Computed values

When rhombohedral Al5AsN2P2 in R3m, #160 (uniaxial [1-100] strain of -3%, laterally clamped) is calculated with r²SCAN, the electronic DOS in a window of about ±0.2 eV centered on the Fermi energy is 0.041 states/eV per atom, the elastic strain energy is 8.458 meV/atom and the longitudinal stress in uniaxial tension (+) or compression (−) is -5.601 GPa.
We ran HSE06 on tetragonal Ti-Ta-Al compound TiTa2Al4 in I4/mmm, #139 and found that its average volume per atom is 16.9 Å^3/atom.
We ran HSE06 on tetragonal calcium silver germanide (CaAg2Ge2) in I4/mmm, #139 (+2% strain applied along the [110] axis) and found that its wavenumber of the lowest-lying optical phonon at the Brillouin zone centre (negative if imaginary) is 58.29 1/cm.
We ran PBEsol on LiBiS2 in R-3m (-1.5% biaxial strain in the (0001) plane) and found that its average volume per atom is 20.4 Å^3/atom.